First-principles data

When a neutral missing Cu atom in Ag1 Al4 Cu2 [R-3m] (28-atom host supercell, chemical potentials taken from the elemental phases) is calculated with MS-B86bl (remark: doubtful: it includes the strain energy of another functional's geometry), the E_f is 0.90 eV.